First-principles data

AgCr3O8 (C2/m) by HSE -> largest unsigned sphere-projected magnetic moment among chromium sites 2.38 μB